{"formula": "a-InGaO (In:Ga = 1:2)", "case": "Ga atom (bonded to 4 O at 1.80 to 1.88 Å), defect-free, quenched sample 2", "xc": "r²SCAN", "remark": "such values missed their lab check; a learned potential made the glass; the sign means little, as η is near 1", "nuclear quadrupole coupling constant C_Q of ⁷¹Ga [MHz]": -12.1, "EFG asymmetry parameter η": 0.91}
{"formula": "gaseous [InCl3]2", "case": "name: indium trichloride dimer", "xc": "ωB97M-V without VV10//ωB97X-D3(BJ)", "remark": "not checked against measurements", "orientationally averaged static electronic polarizability [Å^3]": 22.2}
{"formula": "gas-phase reaction SiF3(iPr-amd) → SiF3 + iPr-amd", "case": "iPr-amd: N,N'-diisopropylacetamidinato", "xc": "a collision-limit estimate on ωB97M-V//PBE0-D3(BJ)", "remark": "not checked against measurements", "common logarithm of an upper bound on the high-pressure-limit rate constant in s⁻¹ at 200 °C": -31.7, "common logarithm of an upper bound on the high-pressure-limit rate constant in s⁻¹ at 300 °C": -22.6, "common logarithm of an upper bound on the high-pressure-limit rate constant in s⁻¹ at 400 °C": -16.2}
{"formula": "O3 on substrate-free monolayer h-BN", "case": "coverage 0.74 per nm², intact", "xc": "r²SCAN+rVV10", "shortest nonbonded O···B distance between adsorbate O and surface B [Å]": 2.85, "largest Δd(O-O) on adsorption [Å]": 0.006}
{"formula": "B2 MgTl", "xc": "RPBE + Boltzmann transport with electron-phonon scattering", "remark": "the same calculation in r2SCAN missed its lab check", "electron-phonon resistivity ρ_e-ph at T = 295 K [uOhm cm]": 13.9, "electron mean free path λ at 295 K, from the ρλ product and the phonon-limited resistivity [nm]": 7.04}
{"formula": "MoH adsorbed on Si-terminated hexagonal MoSi2(10-11)", "xc": "rev-vdW-DF2", "net atoms-in-molecules (AIM) charge of the adsorbate [e]": 0.01, "Δφ on adsorption at 1.07 nm² per adsorbate [eV]": 0.10, "highest adsorbate normal-mode frequency (harmonic approximation) [cm-1]": 1735}
{"formula": "cubic titanium(III) nitride", "sg": "No. 225", "case": "Au_i center", "xc": "PBEsol on r²SCAN geometries", "remark": "not checked against measurements; it pushes an atom of N off its site", "E_sol(Au) vs. bulk Au [eV]": 12.11}
{"formula": "NH3 on Cp-precovered Rh(111) (1.3 Cp/nm²)", "case": "1.57 nm² cell", "xc": "rev-vdW-DF2", "net atoms-in-molecules (AIM) charge of the adsorbate [e]": 0.16, "adsorption-induced work function shift Δφ [eV]": -0.45, "highest adsorbate normal-mode frequency (harmonic approximation) [cm-1]": 3436}